Q: What does rev-vdW-DF2 give for subsurface interstitial S under the Al-terminated Al3Ta(110) surface (1.4 S atoms/nm², most stable site 2.15 to 5 Å deep) (remark: metastable, as a structure with a displaced host atom lies over 1 eV lower)?
A: The ν_min(S) (lowest of 3 modes, fixed host) is 308 1/cm, the S local vibrational mode (LVM) frequency, middle of three, host frozen is 452 1/cm and the vibrational wavenumber of S in the frozen host (highest of its three modes) is 485 1/cm.